Simulation summary

Li2ZnO2 in P21/c, No. 14 | vdW-DF-cx | mean atomic volume 10.3 A^3/atom